Calculated properties

Calculations on Br substituting for S (4-fold site) in Rh3S8 [R-3] (1 in 24) with HSE06 (remark: doubtful: it includes the strain energy of another functional's geometry) yield a substitution energy of 1.1 eV.

With r2SCAN, we obtain for a cadmium atom occupying a zinc lattice site in silver tetraiodozincate (Ag2ZnI4) [Pmn21, no. 31] (1-in-4 replacement) a substitution energy of 0.0 eV.